First-principles data

According to r2SCAN+rVV10, the Ag interstitial in rhombohedral indium monoselenide has a Bader charge on Ag for defect charge state q = +1 of 0.44 e.
At the r2SCAN+rVV10 level, an Ag atom occupying an As lattice site in As2Se3 (arsenic triselenide) (No. 12) (4i lattice site, nearest-neighbour shell of 6 Se atoms, mean separation 2.68 Å) (remark: this charge state isn't settled) shows a Bader charge on Ag for defect charge state q = 0 of 0.44 e.
At the r2SCAN+rVV10 level, the Ag interstitial in gallium aluminum antimonide (GaAlSb2) (No. 115) (ordered phase of the alloy) shows a Bader charge on Ag for defect charge state q = +1 of 0.02 e.
According to DFT-r2SCAN, the Ag interstitial in C-type dysprosium oxide (remark: the guest may have taken a host atom's site) has a Bader charge on Ag for defect charge state q = -1 of -0.50 e.
According to r2SCAN+rVV10, the Ag interstitial in indium aluminum arsenide (In3AlAs4) (No. 215) (ordered phase of the alloy) has a Bader charge on Ag for defect charge state q = +1 of 0.08 e.
According to DFT-r2SCAN, interstitial Ag in MgAl2O4 spinel (Fd-3m) has a Bader charge on Ag for defect charge state q = +4 of 1.34 e, a Bader charge on Ag for defect charge state q = +3 of 1.19 e, a Bader charge on Ag for defect charge state q = +2 of 0.88 e, a Bader charge on Ag for defect charge state q = +1 of 0.54 e and a Bader charge on Ag for defect charge state q = -1 of -0.77 e.